Calculated properties

At the DFT (PBE) level, the (110) surface of CsCl-type LiAg (Pm-3m) (13.4 Å film) shows an average nearest-neighbor distance of 2.724 angstrom, an extent of the slab's atomic coordinates along the surface normal of 11.56 angstrom and a minimum atomic pair distance r$_{min}$ of 2.663 angstrom.

At the DFT (PBE) level, the ordered WGe$_{0.5}$Si$_{1.5}$ (010) surface (Amm2, #38) (6.9 Å thick film) shows an average nearest-neighbor distance of 2.544 angstrom, an extent of the slab's atomic coordinates along the surface normal of 5.192 angstrom and a minimum atomic pair distance r$_{min}$ of 2.478 angstrom.

At the DFT (PBE) level, a (10$\bar{1}$0) slab of cobalt nickel silicide (Co$_{2}$NiSi$_{6}$) (P$\bar{3}$m1, #164) (6.6 Å thick film) shows an average nearest-neighbor distance of 2.286 angstrom, an extent of the slab's atomic coordinates along the surface normal of 5.395 angstrom and a minimum atomic pair distance r$_{min}$ of 2.270 angstrom.

At the DFT (r2SCAN) level, the (0 0 1) Ti2WNbO8 surface (Immm) (d_slab = 10.2 Å) shows an average nearest-neighbor distance of 1.920 angstrom, an extent of the slab's atomic coordinates along the surface normal of 9.438 angstrom and a minimum atomic pair distance r$_{min}$ of 1.834 angstrom.

At the DFT (PBEsol) level, a (100) slab of MgSc$_{2}$V$_{2}$Cd intermetallic (Cmmm, #65) (7.6 Å thick film) shows an average nearest-neighbor distance of 2.606 angstrom, an extent of the slab's atomic coordinates along the surface normal of 6.329 angstrom and a minimum atomic pair distance r$_{min}$ of 2.190 angstrom.

According to DFT (PBEsol), a film with its surfaces parallel to the (110) planes of ordered Ga$_{0.5}$Al$_{0.5}$N (t$_{film}$ ≈ 10 Å, surface ∥ parent {100}_cubic, outermost Al → In) has an average nearest-neighbor distance of 2.042 angstrom, a vertical distance between the top and bottom atoms of 9.348 angstrom and a substituent–host NN distance in the slab of 2.077 angstrom.

According to DFT (PBE), a (100) slab of Li$_{2}$Ag$_{5}$ intermetallic (C2/m, #12) (9.7 Å thick film) has an average nearest-neighbor distance of 2.802 angstrom, an extent of the slab's atomic coordinates along the surface normal of 8.703 angstrom and a minimum atomic pair distance r$_{min}$ of 2.754 angstrom.

At the PBE+D3(BJ) level, a sheet of BiSb3SeTe5 (Cm) (1 layer) shows an average nearest-neighbor distance of 2.999 angstrom, a vertical distance between the top and bottom atoms of 7.432 angstrom, a cell length a of 4.224 angstrom and a cell parameter along the b axis of 7.322 angstrom.

According to PBE+D3(BJ), a two-dimensional (2D) nanosheet of ordered In$_{0.5}$Ga$_{0.5}$S (P6$_{3}$mc, #186) (3L) has an average nearest-neighbor distance of 2.442 angstrom, a vertical distance between the top and bottom atoms of 20.81 angstrom and an average layer-to-layer distance of 7.933 angstrom.

According to DFT (PBE), the Hg1 S1 Se1 Zn1 (11$\bar{2}$0) surface (R3m, #160) (8.3 Å thick film) has an average nearest-neighbor distance of 2.398 angstrom, an extent of the slab's atomic coordinates along the surface normal of 6.750 angstrom and a minimum atomic pair distance r$_{min}$ of 2.287 angstrom.

At the DFT (PBE) level, the Ag (001) surface (Fm$\bar{3}$m, #225) (12.4 Å thick film) shows an average nearest-neighbor distance of 2.914 angstrom, an extent of the slab's atomic coordinates along the surface normal of 10.28 angstrom and a minimum atomic pair distance r$_{min}$ of 2.905 angstrom.

According to DFT (PBE), the (0 0 1) NbHfO4 surface (I41/a) (d_slab = 7.8 Å) has an average nearest-neighbor distance of 1.967 angstrom, an extent of the slab's atomic coordinates along the surface normal of 7.168 angstrom and a minimum atomic pair distance r$_{min}$ of 1.938 angstrom.

According to DFT (PBE), a film with its surfaces parallel to the (001) planes of Ta (about 10 Å thick, with titanium in place of the outermost tantalum) has an average nearest-neighbor distance of 2.811 angstrom, a vertical distance between the top and bottom atoms of 7.976 angstrom and a substituent–host NN distance in the slab of 2.784 angstrom.

At the DFT (PBEsol) level, a (110) film of CoCuAl2 (about 10 Å thick, with In for the outermost Al) shows an average nearest-neighbor distance of 2.452 angstrom, a vertical distance between the top and bottom atoms of 9.110 angstrom and a substituent–host NN distance in the slab of 2.559 angstrom.

According to DFT (PBE), the (100) surface of NbW2 (Fmmm) (8.0 Å film) has an average nearest-neighbor distance of 2.611 angstrom, an extent of the slab's atomic coordinates along the surface normal of 6.384 angstrom and a minimum atomic pair distance r$_{min}$ of 2.490 angstrom.

At the DFT (PBE) level, the ordered Mg$_{0.6}$Zn$_{0.4}$O (010) surface (Immm, #71) (6.4 Å thick film) shows an average nearest-neighbor distance of 2.121 angstrom, an extent of the slab's atomic coordinates along the surface normal of 4.363 angstrom and a minimum atomic pair distance r$_{min}$ of 2.089 angstrom.

According to DFT (PBEsol), the 2-MnP$_{4}$ (010) surface (10.7 Å thick film) (remark: doubtful) has an average nearest-neighbor distance of 2.188 angstrom, an extent of the slab's atomic coordinates along the surface normal of 8.986 angstrom and a minimum atomic pair distance r$_{min}$ of 2.116 angstrom.

At the DFT (PBE) level, a (100) film of Ag3Sn (about 7 Å thick, with Pd for the outermost Ag) shows an average nearest-neighbor distance of 2.805 angstrom, a vertical distance between the top and bottom atoms of 4.922 angstrom and a substituent–host NN distance in the slab of 2.756 angstrom.

At the DFT-LDA level, the rutile TiO$_{2}$ (001) surface (P4$_{2}$/mnm, #136) (4.4 Å thick film) shows an average nearest-neighbor distance of 1.848 angstrom, an extent of the slab's atomic coordinates along the surface normal of 2.824 angstrom and a minimum atomic pair distance r$_{min}$ of 1.831 angstrom.

At the DFT (PBE) level, the WC-type NbN (11$\bar{2}$0) surface (14.8 Å thick film) shows an average nearest-neighbor distance of 2.189 angstrom, an extent of the slab's atomic coordinates along the surface normal of 13.13 angstrom and a minimum atomic pair distance r$_{min}$ of 2.057 angstrom.

According to DFT (PBEsol), a film with its surfaces parallel to the (110) planes of ruthenium nickel silicide (RuNiSi$_{2}$) (about 8 Å thick, with iridium in place of the outermost ruthenium) has an average nearest-neighbor distance of 2.437 angstrom, a vertical distance between the top and bottom atoms of 6.460 angstrom and a substituent–host NN distance in the slab of 2.433 angstrom.

According to DFT (PBEsol), a (110) film of KHg2 (about 9 Å thick, with Zn for the outermost Hg) has an average nearest-neighbor distance of 2.990 angstrom, a vertical distance between the top and bottom atoms of 7.117 angstrom and a substituent–host NN distance in the slab of 2.697 angstrom.

At the DFT (PBE) level, the ordered Ta$_{0.5}$Nb$_{0.5}$Ga$_{3}$ (010) surface (C2/m, #12) (3.8 Å thick film) shows an average nearest-neighbor distance of 2.589 angstrom, an extent of the slab's atomic coordinates along the surface normal of 2.769 angstrom and a minimum atomic pair distance r$_{min}$ of 2.560 angstrom.

At the DFT (PBE) level, a (10$\bar{1}$0) slab of vanadium molybdenum nitride (VMoN$_{2}$) (P6$_{3}$/mmc, #194) (9.7 Å thick film) shows an average nearest-neighbor distance of 2.059 angstrom, an extent of the slab's atomic coordinates along the surface normal of 8.630 angstrom and a minimum atomic pair distance r$_{min}$ of 1.993 angstrom.

According to rVV10, a two-dimensional (2D) nanosheet of Ge3 S2 Se2 Sn1 (Pm, #6) (2L) has an average nearest-neighbor distance of 2.540 angstrom, a vertical distance between the top and bottom atoms of 8.553 angstrom and an average layer-to-layer distance of 5.697 angstrom.

According to DFT (PBEsol), the (11-20) surface of LaLuO3 (P3m1) (3.7 Å film) has an average nearest-neighbor distance of 2.138 angstrom, an extent of the slab's atomic coordinates along the surface normal of 2.558 angstrom and a minimum atomic pair distance r$_{min}$ of 2.094 angstrom.

At the DFT (PBE) level, the Ge3 Pb1 Si2 (100) surface (I$\bar{4}$m2, #119) (4.1 Å thick film) shows an average nearest-neighbor distance of 2.552 angstrom, an extent of the slab's atomic coordinates along the surface normal of 3.488 angstrom and a minimum atomic pair distance r$_{min}$ of 2.408 angstrom.

According to DFT-LDA, the (11-20) surface of Ti2CN (R-3m) (4.5 Å film) has an average nearest-neighbor distance of 2.053 angstrom, an extent of the slab's atomic coordinates along the surface normal of 3.101 angstrom and a minimum atomic pair distance r$_{min}$ of 2.015 angstrom.

According to DFT (PBE), the Cu1 La1 O1 Sb1 (100) surface (P4/nmm, #129) (8.2 Å thick film) has an average nearest-neighbor distance of 2.407 angstrom, an extent of the slab's atomic coordinates along the surface normal of 6.056 angstrom and a minimum atomic pair distance r$_{min}$ of 2.274 angstrom.

According to DFT (PBE), the ordered Sn$_{1.5}$Ge$_{0.5}$C (11$\bar{2}$0) surface (P3m1, #156) (3.8 Å thick film) has an average nearest-neighbor distance of 2.190 angstrom, an extent of the slab's atomic coordinates along the surface normal of 3.437 angstrom and a minimum atomic pair distance r$_{min}$ of 2.081 angstrom.

According to DFT (PBE), the (110) surface of Na2Te (Fm-3m) (10.4 Å film) has an average nearest-neighbor distance of 3.100 angstrom, an extent of the slab's atomic coordinates along the surface normal of 7.682 angstrom and a minimum atomic pair distance r$_{min}$ of 3.076 angstrom.

At the DFT (PBEsol) level, the (110) surface of Hf2CN (P4/mmm) (9.1 Å film) shows an average nearest-neighbor distance of 2.197 angstrom, an extent of the slab's atomic coordinates along the surface normal of 6.959 angstrom and a minimum atomic pair distance r$_{min}$ of 2.104 angstrom.